Computed values

MnRh2 in C2/m, No. 12; PBEsol (remark: not the ground state); calculated electronic band gap: 0.00 eV
Ni5Sn in Cmmm; HSE06; calculated electronic band gap: 0.00 eV
CdAlPSe in R3m, No. 160; r2SCAN; calculated electronic band gap: 1.97 eV
Sr4GeTeI2 in P2/m, No. 10, -1.5% uniaxial strain along [100]; HISS; calculated electronic band gap: 0.80 eV
ordered K0.5Li0.5CuBr2 in I222, No. 23; HSE06; calculated electronic band gap: 3.44 eV
AgHS in Aem2, No. 39, -1.5% biaxial strain in the (100) plane; GW (G0W0@PBEsol); calculated electronic band gap: 3.12 eV
ordered In0.5Ga0.5P0.75As0.25 in Cmm2, No. 35; MN12-SX; calculated electronic band gap: 1.10 eV
Mg3Sc4Ti in P4/mmm; HSE06; calculated electronic band gap: 0.00 eV
hafnium(II) chloride in R3m, No. 160; TPSSh; calculated electronic band gap: 1.38 eV
thallium mononitrate in R3m, No. 160, on the lattice of KNO3; HSE06; calculated electronic band gap: 4.31 eV
palladium(IV) oxide in P6_3mc, No. 186; r2SCAN+rVV10; calculated electronic band gap: 1.22 eV
MoS3 in Imma; HSEsol; calculated electronic band gap: 0.00 eV